Calculated properties

- PtCdSi (Pnma, No. 62): r2SCAN E_f -0.36 eV/atom
- Ga6PbSi4 (R-3c, No. 167): r²SCAN, harmonic lowest optical phonon frequency ω_opt(Γ) in r2SCAN (< 0 if imaginary) -114 cm-1, r2SCAN frequency of the highest-lying Γ phonon before the LO-TO correction 367 cm-1, min. cell-doubling phonon freq. (r2SCAN, imaginary as negative) -115 cm-1, softest unstable phonon frequency calculated with the r2SCAN functional (negative, or 0 if there is none) -115 cm-1, highest r2SCAN phonon frequency 367 cm-1
- Li2CaSiO4 (I-42m): BEEF-vdW E_f -2.74 eV/atom
- BaPt2In2 (I4/mmm, No. 139): r²SCAN, for the best-conducting or the mean polarisation first plasmon energy E_p (best-conducting or mean polarisation) 11.15 eV